{"formula": "amorphous SiO2 with 4.1 OH per nm²", "case": "reaction O-[C3H9Si]* + MoO2Cl2 → O-MoOCl2(O[C3H9Si])* at a full inhibitor layer of (diethylamino)trimethylsilane (bound by SiMe3(NEt2) + H* → SiC3H9* + C4H11N; 2.8 per nm²), 1.45 nm² cell", "xc": "optB88-vdW//r²SCAN+rVV10", "remark": "not checked against measurements; one patch of a glass that a learned potential made; the slab has a lower form", "transition-state energy (relative to the separated reactants) [eV]": 0.82, "activation barrier (from the adsorbed state) [eV]": 1.43, "reaction energy (from the separated reactants to the adsorbed products) [eV]": -0.30}
{"formula": "Si(100)-(2×1), with one F on each dimer atom", "case": "etch step F2(g) → F (on a further Si and a further Si) + F (on the site's neighbour Si), with the surface's Si-Si parted (the first reaction of F2 near the Si-Si dimer bond of (*O)2(*SiF)SiF; O inserted in two of its back bonds), 1.18 nm² cell", "xc": "r²SCAN+rVV10", "remark": "its k-points omit Γ, so the gap may be too wide", "highest occupied level of the slab (before the step, relative to vacuum) [eV]": -6.79, "lowest unoccupied level of the slab (before the step, relative to vacuum) [eV]": -5.24}